LaPd4Zn2Al (R-3m); r²SCAN; hyperbolic bandwidth: 0.00 eV; mean ε2 over 800–2500 nm (interband only, no Drude term): 45
KAgHgSe2 (C2/m); r²SCAN+rVV10; occupation n_3p per K atom: 6.0; occupied K 3p band center relative to the valence band maximum: -13.98 eV; occupation n_4d per Ag atom: 9.8; occupied Ag 4d band center relative to the valence band maximum: -3.87 eV; occupation n_5d per Hg atom: 9.9; occupied Hg 5d band center relative to the valence band maximum: -7.07 eV
La6Co2Ga (Immm); r²SCAN; avg. Bader charge (La): 0.73 e; avg. Bader charge (Co): -1.44 e; avg. Bader charge (Ga): -1.53 e
Ta3Nb4W2 (C2/m); r²SCAN; unscreened Drude plasma energy: 6.84 eV; lowest unscreened intraband plasma energy over electric-field directions: 6.08 eV; lowest bulk plasmon energy: 14.24 eV; −ε_1/ε_2 at 633 nm: 0.04; opaque-surface solar absorptance α_sol: 33 %; daylight transmission at 10 nm thickness: 23 %
RbBi2Br7 (P-1); r²SCAN+rVV10; energy spacing of the two uppermost valence bands: 0.00 eV
La2Pd3GaSn4 (P-4m2), 119Sn Mössbauer spectrum; r²SCAN; site-averaged isomer shift δ_IS (CaSnO3 or SnO2 reference): 1.77 mm/s
Y4RhIr3 (P4/mmm); r²SCAN; computed band gap: 0.00 eV
Ta2Mo (Cmcm); r²SCAN; V/N: 17.1 Å³/atom
KNa3H4 (I4/mmm); r²SCAN; computed minimum direct band gap: 3.97 eV
FeNiIr6 (P4/mmm); r²SCAN; incompressibility: 310 GPa
K2Pd(CN)4 (P21/c); r²SCAN; occupation n_3p per K atom: 6.0; occupied K 3p band center relative to the valence band maximum: -11.35 eV; occupation n_4d per Pd atom: 8.8; occupied Pd 4d band center relative to the valence band maximum: -1.95 eV; occupation n_2p per C atom: 2.5; occupied C 2p band center relative to the valence band maximum: -2.86 eV
Ca5MgAg6 (Immm); r²SCAN; avg. Bader charge (Ca): 1.33 e; avg. Bader charge (Mg): 1.47 e; avg. Bader charge (Ag): -1.36 e